First-principles data

Within r2SCAN meta-GGA, GaN:Y (50 cat%), layered hexagonal structure with the layers fixed flat (cell and ions relaxed to zero stress, single Ga24Y24N48 SQS cell) (remark: not checked against measurements) is found to have a total energy difference with respect to the wurtzite phase of 149.3 meV per formula unit.
Within ωB97M-V without VV10//ωB97X-D3(BJ), gaseous InH(OtBu) (name: (tert-butoxo)hydridoindium) is found to have a permanent dipole moment (PDM) of 1.62 D.
Within HSE06 on r²SCAN+rVV10 geometries, m-phase Hf0.5Zr0.5O2 (P21/c) with a germanium content of 6.25% of all cations (in-plane cell vectors of the polar phase's (111) plane scaled by +1% biaxial strain, own orientation of lowest energy, one special quasi-random Hf15Zr15Ge2O64 cell) (remark: not checked against measurements; the monoclinic phase is strongly distorted) is found to have an energy above the polar Pca2_1 film of 6.8 meV per formula unit.
Within r²SCAN+rVV10, (Y, Nb)-codoped t-HfO2 (P42/nmc) with dopants on 6.25% and 6.25% of cation sites, respectively (in-plane cell vectors of the polar phase's (001) plane scaled by 0% biaxial strain, own orientation of lowest energy, one special quasi-random Hf28Y2Nb2O64 cell) (remark: not checked against measurements; the tetragonal cell is distorted, and is tetragonal only on average) is found to have an average ion-clamped dielectric constant ε_∞ of 4.77.
Within rev-vdW-DF2, the cyclo[C(CH2CH3)CH2CHCHCHCH] surface species on ruthenium (0001) (remark: this method missed its lab check) is found to have a reaction energy of formation from gaseous CH4 and gaseous H2 of 4.94 eV.
Within HSE06 ΔSCF on r²SCAN+rVV10 geometries, a Cl atom (in ClH2OSi; bonded to Si) of the adsorbed product of the step O-SiHCl2* + H2O → O-SiHCl(OH)* + HCl (earlier: SiHCl3 binds at O-H and loses Cl as HCl) on α-cristobalite SiO2(101) with 4.9 single silanols per nm² (coverage 0.61 per nm²) (remark: not checked against measurements; the product may have lower forms) is found to have a Cl 2p3/2 XPS chemical shift referenced to the Cl atom bonded to Si in the free SiHCl3 molecule of -0.82 eV.
A F_i center in AlMo3 [Pm-3n, no. 223] (P_F2 = 1 bar, solid solution only, compounds not considered) was studied in PBEsol on rescaled r²SCAN geometries (remark: not checked against measurements), where its log₁₀ solubility of F (F/host atomic ratio) at 100 °C equals -22.6, its log₁₀ solubility of F (F/host atomic ratio) at 400 °C equals -14.3 and its log₁₀ solubility of F (F/host atomic ratio) at 800 °C equals -10.4.
B3-type GaN with cation-site occupancies of 25% Mg and 25% Zr (cell and ions relaxed to zero stress, single Ga24Mg12Zr12N48 SQS cell) was studied in r²SCAN+rVV10, where its effective coordination number of gallium equals 3.9, its mean bond length of gallium atoms equals 1.965 Å, its effective coordination number of zirconium equals 4.0, its mean bond length of zirconium atoms equals 2.064 Å, its effective coordination number of magnesium equals 3.9 and its mean bond length of magnesium atoms equals 2.077 Å.